Calculated properties

compound & symmetry & method & C44 [GPa] & polycrystalline Poisson's ratio ν (Hill average) & polycrystalline longitudinal sound velocity [km s⁻¹] & polycrystalline transverse sound velocity [km s⁻¹] & Debye temperature from elastic wave velocities [K] \\
\hline
PtPd₃Co₄ & I4/mmm & PET-OMat-S (machine-learned potential) & 106.8 & 0.273 & 4.757 & 2.660 & 371.7 \\